Computed values

formula, system, functional, remark, result
monoclinic ZrO2, "substitutional arsenic on the oxygen site, charge +1, on the O site with 3 Zr at 2.05 to 2.16 Å, atom: Zr with 6 O at 2.09 to 2.25 Å and 1 As at 2.54 Å, 2.4 Å from the defect", PBEsol ΔSCF on r²SCAN geometries, "such values missed their lab check, which had only other elements; less sure, as charge may have moved towards the hole", Zr 3d core-level shift relative to the perfect crystal -0.60 eV
orthorhombic Hf0.5Zr0.5O2(100)/amorphous SiO2 stack, Zr atom (bonded to 7 O at 2.06 to 2.39 Å and 1 H at 2.15 Å; bonded to the added H; 6.1 Å into the orthorhombic Hf0.5Zr0.5O2 from the interface) at interstitial H (charge -1; 4.1 Å into the orthorhombic Hf0.5Zr0.5O2 from the interface) in a stack, r²SCAN ΔSCF on HSE06 geometries, atoms' shifts narrowly missed their lab check; one small model of the interface; the alloy is an ordered stand-in, core-level Zr 3d binding-energy shift (relative to the mean line inside the orthorhombic Hf0.5Zr0.5O2 without the defect) -0.14 eV